First-principles data

1. InGaZnO4 in the amorphous state, Ga atom (bonded to 4 O; 3.92 Å from the defect) at interstitial H (charge -1; as a hydroxyl; nearest metals Zn at 2.3 Å, Ga at 2.5 Å, Zn at 2.8 Å, Ga at 2.9 Å and Ga at 3.2 Å): r²SCAN (remark: not checked against measurements; a learned potential made the glass; it may ionize in a larger cell; metals trap two of the electrons, and in HSE06 such forms are almost never as stable as charge +1; includes a lasting rearrangement of the glass; without the cell's charged background, about 0.2 eV higher per unit of positive charge; with the core hole its sign may differ) initial-state Ga 1s binding-energy shift (relative to its element's mean in the defect-free film) 0.04 eV, initial-state Ga 1s binding-energy shift (relative to the same atom without the defect) -0.04 eV